First-principles data

DFT (r2SCAN) run on Nb5Sb4 (I4/m) finished: superconducting gap Δ = 0.020 meV, London penetration depth λ_L = 83 nm, SC coherence length (ξ) = 2700 nm, electronic heat capacity coefficient renormalised by electron-phonon coupling = 15 mJ/(K² mol of formula units), DOS at E_F summed over both spin channels = 0.51 per eV per atom, ħΩ_p = 2.8 eV